First-principles data

r²SCAN predicts that Li3V3O8 [C2] (no spin) has a formation enthalpy of -2.48 eV/atom. r²SCAN gives LaIrH6 [R-3m] an atomic volume of 9.7 A^3/atom. diffusion Monte Carlo on cohesion (with LDA's fixed nodes) gives Na2Zr(PO4)2 [P-3] a DMC cohesive energy of 5.60 eV/atom. GGA-PBE predicts that rubidium hexafluoroantimonate [Fm-3m] has a volumetric mass density of 2.47 g/cm³ and a cohesive energy Ec of 3.85 eV/atom. r²SCAN predicts that Ba2OSe [Pmmn] has a volumetric mass density of 5.17 g/cm³ and a cohesive energy Ec of 4.91 eV/atom. r²SCAN predicts that Sr2CuO4 [I4/mmm] has an atomic volume of 13.0 A^3/atom. r2SCANh gives RaAlGeH [Pmn21] a formation enthalpy of -0.54 eV/atom. HSE predicts that BaMgH4 [Cmcm] has a calculated direct gap Eg^dir of 3.60 eV. r²SCAN gives LaRuAsH [P4/nmm] a volumetric mass density of 7.67 g/cm³, a cohesive energy Ec of 4.78 eV/atom and a density of states at the Fermi level of 0.468 per eV per atom. HSE06 with spin-orbit coupling gives CsAlTeS [Cc] a calculated band-gap energy of 3.71 eV. G₀W₀@r2SCAN, before the exciton gives NaTaWO6 [R3] a calculated Eg (G0W0, no excitonic correction) of 6.18 eV. r2SCANh gives SrPb2TeO6 [Fm-3m] a calculated band-gap energy of 3.44 eV. r²SCAN predicts that Ag3Pd5O12 [Immm] has a magnetization M of 0.04 μ_B/atom. r²SCAN predicts that LiNi2F6 [P42/mnm] has a calculated band-gap energy of 0.00 eV. r²SCAN gives CuAuI2 [Cmme] a magnetization M of 0.00 μ_B/atom. r2SCAN+rVV10 predicts that In3GaBr4 [Pmm2] has a min ω_opt(Γ) of -30 cm^-1 and a top of the phonon spectrum at Γ with the LO–TO correction applied of 160 cm^-1.